| Formula | Case | Functional | Remark | Result |
|---|---|---|---|---|
| initially bare monoclinic HfO2(-111), after adding 10.7 HF per nm² | one impact of a neutral 50 eV Ar atom, incident along the normal, on a line that passes 1.26 Å from H 0.3 Å below the top and 1.79 Å from F 0.2 Å below the top, slab at 0 K, depths below the host's highest atom, negative above it | r2SCAN molecular dynamics | the total energy wasn't well conserved; one trajectory, not a mean | potential energy gained by the system at time 0.8 fs -0.02 eV; potential energy gained by the system at time 5 fs 0.07 eV; potential energy gained by the system at time 9.2 fs 0.75 eV; potential energy gained by the system at time 13.5 fs 3.05 eV; potential energy gained by the system at time 17.9 fs 5.68 eV; potential energy gained by the system at time 22.5 fs 9.33 eV |
| (100)-oriented molybdenum with 2.5 × 10¹⁴ fluorine atoms/cm² added to its bare surface | recoil ejection of Mo from the surface, kick along the outward normal to the Mo atom, which has 9 Mo-Mo and 1 Mo-F bonds to the surface and lies 1.70 Å below the highest atom, 0.79 nm² cell at 0 K, one trajectory after a recoil of 7.291 eV | r2SCAN molecular dynamics | - | potential energy gained by the system at time 172.43 fs 6.05 eV; potential energy gained by the system at time 224.73 fs 6.27 eV |